## zirconium at the Σ3 (110) twist boundary in body-centered cubic molybdenum, solute concentration at the boundary of 1 atom/0.84 nm²
DFT (r2SCAN) results
remark: this method missed its lab check
segregation energy at the preferred site with respect to the substitutional position in bulk Mo (negative = exothermic): 0.02 eV